Calculations on the transition state of the gas-phase ligand exchange NbH3Cp2 + AlH3 → NbH4Cp + AlH2Cp (step 1 of 2 on the singlet surface) with ωB97X-D3(BJ) yield a Nb-C distance (bond that the reaction breaks) of 2.47 Å, a Nb-C Mayer bond order (bond that the reaction breaks) of 1.29, a Al-H distance (bond that the reaction breaks) of 1.59 Å, a Al-H Mayer bond order (bond that the reaction breaks) of 0.71, a Nb-H distance (bond that the reaction forms) of 2.20 Å and a Nb-H Mayer bond order (bond that the reaction forms) of 0.24.
With ωB97X-D3(BJ), we obtain for gaseous Nb(CF3)Cl4⁻ (doublet, anion of: tetrachloro(trifluoromethyl)niobium) a Nb-C distance of 2.288 Å, a shortest Nb-Cl distance (center to ligand) of 2.306 Å, a longest Nb-Cl distance (center to ligand) of 2.420 Å, a smallest C-Nb-Cl angle of 82 degrees, a largest C-Nb-Cl angle of 173 degrees and a smallest Cl-Nb-Cl angle of 91 degrees.